Calculated properties

- a Si vacancy near the interface of nitrided SiO2 on Si(110), 2.7 Å into the Si from interface 1, at a site bonded to 4 Si, Fermi level at the VBM of Si, against Si: r2SCAN (remark: one site in one model; a nearby site is lower; a lower state of another sort isn't counted; includes a wider rearrangement of the stack; its rebonding leaves an atom further out short of a bond; not converged with the cell's size; not checked against measurements) formation energy (charge +2) 3.24 eV, formation energy (charge +1) 2.99 eV